Calculated properties

Task: estimate the PBE result for BaPbHf2O6 (Pm).
Answer: direction-averaged hole mass m_h (harmonic mean) 0.684 m₀

Q: What does B3LYP give for MgCd3Zn4O8 (Pm) (+2.25% uniaxial strain along [001])?
A: The calculated E_g is 2.15 eV.

Task: estimate the revPBE result for GaAlAs2 (F-43m) (remark: doubtful: it includes the strain energy of another functional's geometry).
Answer: energy relative to the ordered R3m structure -0.037 meV per atom

Task: estimate the r2SCAN+rVV10 result for CsF (Fm-3m) (on the lattice of TlF).
Answer: direction-averaged hole mass m_h (harmonic mean) 1.289 m₀